Simulation summary

* monoclinic B2S2O9 (C2), scheme: MBD, parts: layers: HSE06+TS (on r2SCAN+D4's structures) HSE06+TS exfoliation energy 13.0 meV Å⁻²